Computed values

slab model of the monoclinic ZrO2 (001) surface (P21/c, free-standing, 3 cation layers), clean slab by r2SCAN+rVV10 (remark: this method missed its lab check; it may have no barrier to the lower form; only metastable) -> cation layer 1–2 spacing change vs. bulk (layer 1 on the higher-E_vac side) 1.9 %, cation layer 2–3 spacing change vs. bulk (layer 1 on the higher-E_vac side) 0.9 %
a free-standing (001) film of 3 cation layers cut from polar orthorhombic (Pca21) HfO2, polar axis c, with 1 × (F⁻ added on the positive face and O replaced by F on the negative face) per 26 Å² cell by r2SCAN+rVV10 (remark: not checked against measurements) -> bulk-referenced out-of-plane strain between cation planes 1 and 2 (labeled from the face with positive bound polarization charge) -5.3 %, bulk-referenced out-of-plane strain between cation planes 2 and 3 (labeled from the face with positive bound polarization charge) -1.8 %
freestanding Hf0.5Zr0.5O2 membrane with (110) faces and 16 cation layers, derived from the polar oIII polymorph (Pca2_1), polar c axis, layer-by-layer Hf/Zr ordering, no adsorbates by r2SCAN+rVV10 (remark: this method missed its lab check) -> relative change in interlayer spacing from the bulk value for cation layers 1 and 2 (layer 1 at the surface, mean of the two faces) -17.3 %, relative change in interlayer spacing from the bulk value for cation layers 2 and 3 (layer 1 at the surface, mean of the two faces) 7.7 %, relative change in interlayer spacing from the bulk value for cation layers 3 and 4 (layer 1 at the surface, mean of the two faces) -4.5 %, relative change in interlayer spacing from the bulk value for cation layers 4 and 5 (layer 1 at the surface, mean of the two faces) 1.7 %, relative change in interlayer spacing from the bulk value for cation layers 5 and 6 (layer 1 at the surface, mean of the two faces) -0.9 %, relative change in interlayer spacing from the bulk value for cation layers 6 and 7 (layer 1 at the surface, mean of the two faces) 0.3 %